Calculated properties

formula  space group  system  theory  result
SrLa3As3  R3c  no spin  r²SCAN  ρ 6.04 g/cm^3; cohesion energy 4.67 eV per atom; N(EF) 0.854 per eV per atom
Fe3TaSe5  P-1  -  r2SCAN+rVV10  ρ 6.39 g/cm^3; formation energy with respect to competing phases 24 meV/atom; cohesion energy 4.61 eV per atom; N(EF) 0.15 per eV per atom